First-principles data

clean m-HfO2(-111), Cl atom (bonded to Cl, and to Hf of the surface) of intact adsorbed Cl2, coverage 0.76 per nm² by r²SCAN ΔSCF on r²SCAN+rVV10 geometries (remark: not checked against measurements; at best metastable, as a reacted form is lower; less sure, as electrons probably drifted into a level that the hole pulls down) → Cl 2p3/2 binding energy shift relative to Cl bonded to Cl in gas-phase Cl2 -1.60 eV, ΔBE_final-state(Cl 2p3/2) relative to Cl bonded to Cl in Cl2(g) -2.64 eV
an O dangling bond (backed by two Al) with added H near the interface of amorphous Al2O3 on monolayer MoS2, 1.3 Å into the amorphous Al2O3 from interface 1 by HISS (remark: one site in one model; the defect moves or rebonds away from this site; a lower structure may be missing; not checked against measurements) → binding energy (positive if bound) relative to a free H atom, Fermi level at mid-gap of monolayer MoS2 4.56 eV, passivation energy relative to a free H atom (positive for binding), EF at the conduction-band edge of monolayer MoS2 3.49 eV
a-Al2O3 on a-InGaZnO4, O vacancy with added N (charge +5; 3.5 Å into the amorphous InGaZnO4 from the interface; nearest its centre are N at 0.0 Å, O at 1.2 Å and O at 1.2 Å) in a stack by PBEsol on HSE06 geometries (remark: atoms' shifts narrowly missed their lab check; one small model of the interface; includes a wider rearrangement of the stack; an unsure alignment; atoms move off their sites; the defect has rebonded away from its first site) → initial-state ΔBE(In 3d) due to the defect (single atom, lower ΔBE of 2 site types 3.1 Å from defect center) 1.26 eV, initial-state contribution to the defect-induced In 3d binding-energy shift ΔEB of an individual atom 3.1 Å from the defect center (algebraically higher of 2 distinct shifts at that distance) 1.32 eV, initial-state ΔBE(O 1s) due to the defect (single atom, lower ΔBE of 2 site types 3.3 Å from defect center) 0.27 eV, initial-state contribution to the defect-induced O 1s binding-energy shift ΔEB of an individual atom 3.3 Å from the defect center (algebraically higher of 2 distinct shifts at that distance) 0.61 eV, defect-induced initial-state Zn 2p core-level shift for one atom 3.4 Å from the defect center 0.46 eV, defect-induced initial-state O 1s core-level shift for one atom 3.5 Å from the defect center 0.69 eV
AlN, (Y_{Al}–Mg_{Al}) defect complex, charge +1, spin 1, about C1 symmetry, nucleus: Al with 4 N at 1.86 to 1.90 Å, 3.31 Å from the atom with the most spin by HSE (remark: the isotropic part lacks core polarization) → smallest-magnitude principal value of the ²⁷Al hyperfine tensor -13.7 MHz, aluminum-27 A-tensor principal value ranked second by magnitude -14.9 MHz, aluminum-27 A-tensor principal value with the largest magnitude -15.4 MHz